* Co-decorated Σ3(111)/[1-10] coherent twin GB in fcc-Ir, on Ir sites, solute coverage 1.3 atoms/nm²: DFT (PBEsol) μ(Co solute) 1.38 μB
* Co substituting for Al at the Σ5 (210)[001] symmetric tilt grain boundary in CsCl-type NiAl, 1.36 solute atoms per nm²: r2SCAN meta-GGA (remark: the functionals differ on the solute's moment) μ(Co solute) 1.77 μB